Simulation summary

DFT-HSE06 gives As on Si's site next to a vacancy of Si in diamond cubic Si (Fd-3m) (net spin 0 μB at charge +1 and 1 μB at charge 0) (remark: such barriers missed their lab check, and real ones can be far lower) a classical activation energy for hole capture at charge 0, from the CC diagram of 0.01 eV and a Marcus-theory energy barrier to hole capture, initial charge 0 of 0.00 eV.